First-principles data

r2SCAN on r2SCAN+rVV10 geometries run on hexagonal La2O3(0001) hydroxylated to 10.0 OH groups/nm², F atom (bonded to Mo, and to 2 La of the surface) of intact adsorbed MoF6, surface coverage 0.83 nm⁻² (remark: one of several forms of this termination; the surface is metastable, as it has a lower form; a bond of the surface opens) finished: ground-state partial charge on F from Bader analysis = -0.72 e
r2SCAN run on a-InGaZnO (In:Ga:Zn = 1:3:2), O atom (bonded to 2 Ga and 1 Zn; 2.48 Å from the defect) at an O vacancy holding one H (charge -1; as H on metal; the missing O was bonded to 2 Ga and 1 Zn; nearest metals Ga at 1.5 Å, Ga at 1.7 Å, Zn at 2.3 Å, Ga at 3.2 Å and Ga at 3.3 Å) (remark: such values missed their lab check; a learned potential made the glass; metals trap two of the electrons, and in HSE06 such forms are almost never as stable as charge +1) finished: electric quadrupole coupling constant C_Q of the O-17 nucleus = 5.04 MHz, η (EFG) = 0.35
r2SCAN ΔSCF on r2SCAN+rVV10 geometries run on clean Co(0001) surface, surface Co atom (bonded to 9 Co, and to Cl of the adsorbate; 0.1 Å above the adsorbate-free surface's top heavy atom; one of 4 alike) beside intact adsorbed HfCp2Cl2, surface coverage 1.19 nm⁻² (remark: its lab check passed, but had no case like this; its calibration, in a metal, may not carry over; about the mean of a spin-split line) finished: Co 2p3/2 core-level binding energy relative to E_F (calibrated against one experimental peak) = 778.29 eV
RPBE//rev-vdW-DF2 run on the reaction Si2H6* + I* → SiH3SiH2* + HI* on Si-terminated NbSi2(10-12) precovered with 5.2 I per nm², 1.53 nm² cell (remark: the surface itself rearranges; an adsorbed state may be short-lived; the barrier may be too high, as the path starts above the reactants' lowest state; the layer rearranges into a higher form than its reference, and a lower one may exist) finished: E_a relative to separately adsorbed reactants = 3.52 eV
r2SCAN+rVV10 run on α-cristobalite SiO2(101) with 4.9 single silanols per nm², band of the torsion of OH bonded to Hf (mixed with the motion of the slab's own bonds; one mode per cell) at the reacting site after the step O-Hf(C5H5)2Cl* + H2O → O-Hf(C5H5)2(OH)* + HCl (earlier: HfCp2Cl2 binds at O-H and loses Cl as HCl), 1.6 nm² cell (remark: not checked against measurements; the product may have lower forms; less sure, as it couples to atoms that were held) finished: absolute IR intensity A per cell (E-field perpendicular to the surface) = 15 km/mol
rev-vdW-DF2 run on Ru(0001), with a quarter layer of O in hcp hollows (2×2), band of the rock of CH3 bonded to N (mixed with the antisymmetric N-C stretch of CH3 bonded to N; the 3rd highest in wavenumber of 3 such; one mode per cell) at the reacting site after the step Hf(NMe2)4 → Hf(NMe2)3* + NMe2*, 1.0 nm² cell (remark: not checked against measurements; the product may have lower forms) finished: absolute IR intensity A per cell (E-field perpendicular to the surface) = 0.0 km/mol
PBEsol on r2SCAN geometries run on interstitial W atom in amorphous hydrogenated silicon carbonitride, a-SiCN:H, containing 39 at.% H, most stable site in each amorphous cell, cell-averaged (remark: not checked against measurements; the glass is a bond-switching model; this method may prefer other sites) finished: (+1/+2) CTL above the VBM = 0.52 eV
LAK on r2SCAN geometries run on amorphous In-Ga oxide (In:Ga = 3:1), O atom (bonded to 2 In and 1 Ga; 3.36 Å from the defect) at interstitial H (charge -1; as a hydroxyl; nearest metals Ga at 2.3 Å, In at 2.6 Å, In at 2.8 Å, Ga at 3.0 Å and In at 3.3 Å) (remark: such values missed their lab check; a learned potential made the glass; the structure isn't a minimum in HSE06; it may ionize in a larger cell; metals trap two of the electrons, and in HSE06 such forms are almost never as stable as charge +1; includes a lasting rearrangement of the glass) finished: electric quadrupole coupling constant C_Q of the O-17 nucleus = 5.91 MHz
r2SCAN+rVV10 run on SiHCl3/Ti(0001), clean surface, adsorbed as the whole molecule, 0.84 per square nanometre (remark: this method missed its lab check; the slab's magnetism is unchecked; the slab's magnetism is probably much exaggerated; at best metastable, as a reacted form is lower in r2SCAN+rVV10) finished: adsorption energy (negative if bound) = -0.48 eV
r2SCAN on HSE06 geometries run on 3C-carborundum, Ir_Si, 3C polytype, charge 0, spin 1/2, about Cs symmetry, nucleus: C with 3 Si at 1.87 to 1.91 Å and 1 Ir at 2.00 Å, 2.0 Å from the atom with the most spin (remark: probably depends on the cell's size; in a test radical the isotropic part was over 25% off the all-electron value) finished: isotropic ¹³C hyperfine coupling constant = 2.78 MHz, dipolar part of the ¹³C hyperfine interaction, (A∥ − A_iso)/2 = 5.13 MHz
r2SCAN ΔSCF run on amorphous indium gallium oxide with an atomic In:Ga ratio of 1:5, Ga atom (with a share of the trapped electrons; neighbours O at 1.93, 1.97 and 2.00 Å; nearest metal Ga at 3.08 Å; 2.16 Å from the defect) at interstitial H (charge -1; as a hydroxyl; nearest metals Ga at 2.2 Å, Ga at 2.3 Å, In at 2.7 Å, Ga at 3.3 Å and Ga at 3.6 Å) (remark: not checked against measurements; a learned potential made the glass; the structure isn't a minimum in HSE06; it may ionize in a larger cell; metals trap two of the electrons, and in HSE06 such forms are almost never as stable as charge +1; without the cell's charged background, about 0.2 eV higher per unit of positive charge) finished: ΔBE(Ga 2p) relative to the Ga mean in the defect-free film = -1.44 eV
LAK on r2SCAN+rVV10 geometries run on 2H-MoS2 (space group P63/mmc) doped with 2.3×10²¹ cm⁻³ antimony occupying 6.25% of the sulfur sites, layered bulk crystal, periodic neutral dopants, pristine r2SCAN+rVV10 cell, no SOC (remark: not checked against measurements; its carriers are neither clearly free nor bound) finished: net magnetic moment per dopant = 0.80 μB, spin magnetic moment at the Sb site = 0.18 μB, contribution of Sb's neighbours to the magnetic moment = 0.24 μB
harmonic transition-state theory on RPBE//rev-vdW-DF2 run on SiHCl3(a) → SiHCl2(a) + Cl(a) on Si-terminated C54-TiSi2(111) with 8.8 atoms/nm² of predeposited Si, slab area 1.36 × 10⁻¹⁴ cm² per cell (remark: the reactant is unbound in this method, so this means little) finished: log10(k_1/s⁻¹), forward step, T = 200 °C = 0.2, log10(k_1/s⁻¹), forward step, T = 300 °C = 2.3, log10(k_1/s⁻¹), forward step, T = 400 °C = 3.8
r2SCAN run on interstitial hydrogen near the HfO2/Si(001) heterointerface, 0.5 Å into the Si from interface 2, the lower (001) face of Si against HfO2, bonded to 1 O at charge +1, bonded to 2 Hf at charge -1 (remark: one site in one model; its depth differs with its charge; the same calculation in HSE06 missed its lab check) finished: ε(+1/-1) − E_VBM, Si = 0.59 eV
harmonic transition-state theory on r2SCAN+rVV10//rev-vdW-DF2 run on the reaction Si3H8* + Cl* → SiH3SiH2SiH2* + HCl* on Si-terminated tetragonal WSi2(112) precovered with 8.0 Cl per nm², 1.24 nm² cell (remark: the same calculation in rev-vdW-DF2 missed its lab check on clean surfaces' barriers; the surface itself rearranges; the layer rearranges into a lower form than its reference; the layer has a lower arrangement that the search missed; the barrier may be too high, as the path starts above the reactants' lowest state; the layer rearranges into a higher form than its reference, and a lower one may exist; may include a further rebuilding of the surface) finished: log10 of the forward reaction rate per site in s⁻¹ at unit coverages and 200 °C = -8.6, log10 of the forward reaction rate per site in s⁻¹ at unit coverages and 300 °C = -5.0, log10 of the forward reaction rate per site in s⁻¹ at unit coverages and 400 °C = -2.5, log10 of the reverse rate coefficient in s⁻¹ per surface site at 300 °C, for unit coverages of the reacting species = 3.9
HISS run on gallium mononitride, Ca_Ga–Mn_Ga complex, total spin moment of 3 μB in the 0 charge state and 4 μB in the -1 charge state (remark: such values missed their lab check) finished: relaxation energy in charge state 0, from the equilibrium geometry of charge state -1 = 0.64 eV, Huang–Rhys factor on the q = 0 potential energy surface, starting from the q = -1 structure = 11, 1D effective phonon energy ħΩ, charge 0, 0/-1 CCD = 55 meV, relaxation energy in charge state -1, from the equilibrium geometry of charge state 0 = 0.79 eV, Huang–Rhys factor on the q = -1 potential energy surface, starting from the q = 0 structure = 13, 1D effective phonon energy ħΩ, charge -1, 0/-1 CCD = 55 meV
rev-vdW-DF2 run on otherwise H-passivated (110) surface of Si, band of the Si-H stretch of SiH bonded to three Si (the lower in wavenumber of 2 such; one mode per cell) at the reacting site after the step SiH3CH3(g) → SiH3* + CH3* (at two bonded surface atoms (bare Si and bare Si)), computational cell 1.3 nm² in area (remark: the product may have lower forms) finished: average length of the bonds undergoing the stretching vibration = 1.508 Å
HSE06 run on polar orthorhombic hafnium dioxide (space group Pca2_1, No. 29), Y_Hf–H_i complex, charge -1, spin 1/2, about C1 symmetry, nucleus: H with 1 O at 1.53 Å, 2 Hf at 2.18 to 2.39 Å and 1 Y at 2.39 Å, part of the defect and with the most spin (remark: this charge is never the stable one; the electron may be partly the host's own) finished: ¹H Fermi contact coupling = 781 MHz, ¹H anisotropic hyperfine constant b (A∥ = a + 2b) = 7.84 MHz, spin density integrated over the atom's Voronoi cell = 0.473 electrons, s-orbital spin population in the atom's PAW sphere = 0.203 electrons, PAW-sphere p spin population of the atom = 0.006 electrons
HSE06 on r2SCAN geometries run on ZnO (hexagonal, P63mc) with 2.78% Ce occupancy on the Zn site (1.2×10²¹ cm⁻³), periodic charge-neutral dopants, lattice of the undoped crystal from r2SCAN, site point group m, no spin-orbit coupling (remark: not checked against measurements; another form is close in energy, and other methods may prefer it; unreliable, as the coarse k-mesh may polarize the carriers falsely) finished: net magnetic moment per dopant = 0.57 μB, spin magnetic moment at the Ce site = 0.86 μB, contribution of Ce's neighbours to the magnetic moment = -0.04 μB
r2SCAN on r2SCAN+rVV10 geometries run on H-terminated Si0.5Ge0.5(100)-(2×1) (one H per dimer atom), S atom (in F3S; bonded to 3 F, and to Ge of the surface) of reacted SF4 (split into F3S (on Ge) and F (on Si)), surface coverage 0.82 nm⁻² (remark: one random arrangement of the alloy; other products may be lower; less sure, as electrons probably drifted into a level that the hole pulls down) finished: Bader charge of S with the core hole (hole charge included) = 1.26 e, ΔN_Bader of the adsorbate (core-hole state minus ground state, overestimates charge transfer) = 0.52
r2SCAN+rVV10 run on a bilayer of GaSe-type GaInS2 (S-Ga-In-S from the bottom) on SnSe2 in AbC AbbA stacking, sites lettered from the bottom, anions in capitals, strained to a common lattice (remark: not checked against measurements) finished: vertical separation between the closest atomic planes of neighboring layers = 3.130 Å, electrostatic potential step Δφ across the slab (vacuum above minus below) = -325.5 mV, rigid-layer shear mode frequency = 15.3 cm-1, ω_LBM (rigid layers) = 26.5 cm-1, bottom-to-top interlayer electron transfer Δn = -0.50 ×10¹² cm⁻²
r2SCAN with a full core hole run on amorphous gallium zinc oxide with an atomic Ga:Zn ratio of 1:5, O atom (neighbours Ga at 1.80 Å (which has 4 O), Zn at 1.89 Å (4 O), Zn at 1.98 Å (4 O)), non-defective cell, melt-quench realization 3, spectrum broadened by 1 eV, photon energies calibrated using the experimental ZnO peak (remark: not checked against measurements; a learned potential made the glass) finished: maximum cross-section σ_max of the 1st of 2 O K-edge absorption peaks = 1.24 Mb, O K-edge XAS intensity at the top of peak 2 of 2 (as a cross section) = 0.42 Mb
r2SCAN run on zinc-blende GaP (space group F-43m), Te on P's site next to interstitial H, charge 0 finished: Ga Bader charge (one atom, 0.7 Å from the defect center) = 0.84 e, avg. Bader charge (3 P sites, 2.4 Å from defect center) = -0.80 e, avg. Bader charge (3 Ga sites, 3.8 Å from defect center) = 0.83 e, avg. Bader charge (3 Ga sites, 4.1 Å from defect center) = 0.75 e, avg. Bader charge (3 P sites, 4.4 Å from defect center) = -0.78 e, P Bader charge (one atom, 4.6 Å from the defect center) = -0.80 e
r2SCAN+rVV10 run on Al3O3N (amorphous), reaction Al-O + NH3 → Al-NH2 + H-O of one molecule with one Al-O bond, at one 1.77 Å bond picked as typical, with the attacked Al bonded to 3 O and 1 N, and the leaving O to 3 Al at angles of 112° and 114° to the bond, with the molecule beside it, before it reacts (remark: a learned potential made the glass; other bonds change too) finished: partial charge of the attacked aluminum from Bader analysis = 2.46 e, partial charge (Bader) on the leaving O = -1.68 e, Bader charge of the nitrogen from the molecule = -1.44 e, transferred-H Bader charge = 0.52 e
r2SCAN+rVV10 + transition-state theory with a kT/h prefactor run on an O vacancy near the interface of nitrided SiO2 on the polar faces of 4H-SiC, 0.4 Å into the amorphous SiO2 from interface 1, the Si face, (0001), of 4H-SiC against nitrided SiO2, total charge 0, reaction: Si-Si + NH3 → Si-NH2 + H-Si (remark: one path at one site in one model; an end point may not be fully relaxed; may include a change elsewhere in the stack; not checked against measurements) finished: base-10 logarithm of the reverse rate constant (s⁻¹) including zero-point energy at 125 °C = -4.2, base-10 logarithm of the reverse rate constant (s⁻¹) including zero-point energy at 400 °C = 3.0
TASK run on a Si vacancy near the interface of Si4O5N2 on Si(001), 1.0 Å into the Si from interface 1, at a site bonded to 1 O + 3 Si (remark: one site in one model; a nearby site is lower; a lower state of another sort isn't counted; the same calculation in HSE06 missed its lab check) finished: effective U for charge state 0 = 0.97 eV
rev-vdW-DF2//r2SCAN+rVV10 run on fluorinated monoclinic ZrO2(-111), with 18.0 F per nm², reaction ZrCl3* + F* + HCl(g) → ZrCl4* + HF(g) at a top Zr atom (originally bonded to 6 F; already out on the surface, 6.4 Å from its lattice site), in a rebuilt form of the surface, 1.33 nm² cell (remark: not checked against measurements; a state may be metastable; the surface has many rebuilt forms, and lower ones may exist; the surface is metastable, as it has a lower form) finished: ligand uptake energy (negative = exothermic) = 0.51 eV
r2SCAN+rVV10//rev-vdW-DF2 run on adsorbed PtF3 on Pt(111) (remark: the same calculation in rev-vdW-DF2 missed its lab check) finished: adsorption energy E_ads (negative = bound) = -4.02 eV, formation energy with Pt(s), HF(g) and H2(g) as reference states = 1.92 eV
LAK ΔSCF on r2SCAN geometries run on amorphous Ga2O3, O atom (neighbours Ga at 1.85 Å (which has 5 O), Ga at 1.87 Å (4 O), Ga at 1.95 Å (5 O); 2.57 Å from the defect) at an O vacancy holding one H (charge -1; as H on metal; the missing O was bonded to 3 Ga; nearest metals Ga at 1.7 Å, Ga at 1.7 Å, Ga at 2.0 Å, Ga at 3.3 Å and Ga at 3.3 Å) (remark: not checked against measurements; a learned potential made the glass; metals trap two of the electrons; without the cell's charged background, about 0.2 eV higher per unit of positive charge) finished: ΔBE(O 1s) relative to the O mean in the defect-free film = -0.12 eV
HSE06-D3(BJ)//r2SCAN+rVV10 with a ωB97M-V cluster correction run on (0001) surface of β-Si3N4 covered with NH2 (6.0 nm⁻²) and NH (6.0 nm⁻²), reaction N-H* + N-Ga(NH2)2* → (N)2Ga(NH2)* + NH3 (condensation; following N-H* + GaMe3 → N-GaMe2* + CH4 and then N-GaMe2* + NH3 → N-GaMe(NH2)* + CH4 and then N-GaMe(NH2)* + NH3 → N-Ga(NH2)2* + CH4; the grafted Ga is bonded to one N and one NH2 of the surface), simulation box cross-sectional area: 1.50 nm2 (remark: not checked against measurements) finished: ΔE_rxn (to separated products) = 0.98 eV, ΔE_rxn to the adsorbed products, prior to product desorption = 0.15 eV, energy cost of releasing the product molecule from the surface into the gas phase = 0.83 eV
harmonic transition-state theory on RPBE//rev-vdW-DF2 run on loss of one H atom from adsorbed HCOOH to the Mo(110) surface, leaving HCOO* and H*, at a N(CH3)2 precoverage of 4.5 per nm², slab area 1.12 × 10⁻¹⁴ cm² per cell (remark: the barrier may be too high, as the path starts above the reactants' lowest state; the layer rearranges into a higher form than its reference, and a lower one may exist; any barrier to entering the layer is left out) finished: log10 of the reactive sticking coefficient at 300 °C, neglecting site blocking by the layer = -8.4
rev-vdW-DF2 with spin-orbit coupling run on single-layer ZrS2 stacked on polar single-layer Al2Se3 with the α-In2Se3 structure, (1×1)/(1×1) cell, lattice mismatch taken up by the polar layer, its dipole and fourfold-coordinated side facing ZrS2 (remark: not checked against measurements; rough, as the gap is nearly or fully closed) finished: valence-band offset ΔE_v (ZrS2 minus polar layer) = -1.174 eV, ZrS2 VB edge position relative to E_vac below the polar layer = -7.422 eV, conduction band offset of ZrS2 relative to the polar layer = -1.559 eV, lowest conduction-band energy of ZrS2 referred to the vacuum on the polar-layer side of the heterostructure = -6.366 eV